formula & symmetry & system & functional & remark & E − E(P3m1 ordering) [meV/atom] \\
\hline
MoWTaP3 & P-6m2, No. 187 & P-6m2 ordering, 14% unlike pairs & DFT (PBE) & doubtful: it includes the strain energy of another functional's geometry & -0.984 \\
AlBP2 & P1, No. 1 & P1 configuration & PBE+D3 & - & -43.46 \\
InScN2 & R-3m, No. 166 & - & DFT (PBEsol) & - & 11.45 \\
AgNaCl2 & P-3m1, No. 164 & - & r2SCAN meta-GGA & - & -2.728 \\
HfTiTaN3 & P-3m1 & P-3m1 order with 0% unlike pairs & MACE-MPA-0 (machine-learned potential) & - & 6.050 \\
HfSeTe & Cm, No. 8 & Cm ordering, 54% unlike pairs & r2SCAN meta-GGA & doubtful: it includes the strain energy of another functional's geometry & 3.067 \\
NbTiHfN3 & P-3m1, No. 164 & P-3m1 ordering, 0% unlike pairs & MS2 & doubtful: it includes the strain energy of another functional's geometry & 13.11 \\
AlScN2 & Cm, No. 8 & - & HSE06 hybrid DFT & doubtful: it includes the strain energy of another functional's geometry & -26.45 \\
YScInN3 & P-3m1 & P-3m1 order with 33% unlike pairs & revPBE & doubtful: it includes the strain energy of another functional's geometry & 0.470 \\
W2SSe3 & P-6m2, No. 187 & - & r2SCAN+rVV10 & doubtful: it includes the strain energy of another functional's geometry & 0.744 \\
VNbTiN3 & P-6m2, No. 187 & P-6m2 ordering, 14% unlike pairs & MS2 & doubtful: it includes the strain energy of another functional's geometry & 1.325 \\
AuSb2GaTe5 & P-3m1, No. 164 & P-3m1 ordering, 0% unlike pairs & PET-OMat-S (machine-learned potential) & doubtful: it includes the strain energy of another functional's geometry & 0.921 \\